Computed values

ordered Mg$_{0.25}$Zn$_{0.75}$F$_2$ in Immm
functional: r2SCAN meta-GGA
formation energy from the elements: -2.9 eV/atom

GeTiO$_4$ in F-43m
functional: MACE-MPA-0 (machine-learned potential)
formation energy from the elements: -2.5 eV/atom

AlBN$_2$ in Pmm2
functional: r2SCAN meta-GGA
remark: doubtful: it includes the strain energy of another functional's geometry
formation energy from the elements: -0.9 eV/atom

Hg$_6$SSe$_5$ in P3m1
functional: vdW-DF-cx
formation energy from the elements: -0.2 eV/atom

GaYAs2 in P3m1
functional: MACE-MPA-0 (machine-learned potential)
formation energy from the elements: -0.6 eV/atom

AlGa$_7$N$_3$As$_5$ in Cm
functional: MACE-MPA-0 (machine-learned potential)
formation energy from the elements: -0.2 eV/atom

PbTiSrBaO$_6$ in Pmm2
functional: DFT (PBEsol)
remark: doubtful: it includes the strain energy of another functional's geometry
formation energy from the elements: -2.5 eV/atom

ordered CoGe$_{0.25}$Si$_{0.75}$ in P2$_1$
functional: PET-OMat-S (machine-learned potential)
formation energy from the elements: -0.4 eV/atom

CsAsTe$_2$ in P4/mbm
functional: PET-MAD-S 1.6 (machine-learned potential)
formation energy from the elements: -0.4 eV/atom

Ag$_3$Co$_3$Fe$_2$ in P4mm
functional: r2SCAN meta-GGA
formation energy from the elements: 0.2 eV/atom

PdAu2Sn in Fm-3m
functional: PET-OMat-S (machine-learned potential)
formation energy from the elements: -0.2 eV/atom

Hf2SnO6 in P-3m1
functional: DFT (PBEsol)
formation energy from the elements: -2.8 eV/atom

Ge$_3$N$_4$ in I-43d
functional: r2SCAN meta-GGA
remark: doubtful: it includes the strain energy of another functional's geometry
formation energy from the elements: -0.1 eV/atom
experiment: Ge3N4 (phase not stated): formation enthalpy = -65.3 kJ/mol (298 K)

WHfO$_5$ in Pc
functional: DFT (PBE)
formation energy from the elements: -2.7 eV/atom

ordered In$_{1.5}$Al$_{0.5}$PBi in R3m
functional: SCAN
remark: doubtful: it includes the strain energy of another functional's geometry
formation energy from the elements: -0.1 eV/atom

SnSc$_3$C in Pm-3m
functional: SevenNet-l3i5 (machine-learned potential)
formation energy from the elements: -0.8 eV/atom

Co2Ni in P4/nmm
functional: DFT (PBEsol)
formation energy from the elements: 0.0 eV/atom

InScYN$_3$ in Cmmm
functional: SevenNet-0+D3(BJ) (machine-learned potential)
formation energy from the elements: -1.3 eV/atom

CdGa2As2 in Cmmm
functional: PBE+D3(BJ)
formation energy from the elements: 0.1 eV/atom

Hg$_3$NaO$_2$ in Pmma
functional: PBE+D3
remark: doubtful: it includes the strain energy of another functional's geometry
formation energy from the elements: -0.3 eV/atom

ordered In$_{0.5}$Al$_{0.25}$Ga$_{0.25}$Sb$_{0.5}$As$_{0.5}$ in Fmm2
functional: DFT (PBEsol)
formation energy from the elements: -0.2 eV/atom

CrHfN$_2$ in P4/mmm
functional: DFT (PBE)
formation energy from the elements: -1.1 eV/atom

Zr$_4$GeAlC$_2$ in P-6m2
functional: DFT (PBE)
formation energy from the elements: -0.8 eV/atom

WZrK$_2$O$_6$ in P4/mmm
functional: r2SCAN meta-GGA
remark: doubtful: it includes the strain energy of another functional's geometry
formation energy from the elements: -2.7 eV/atom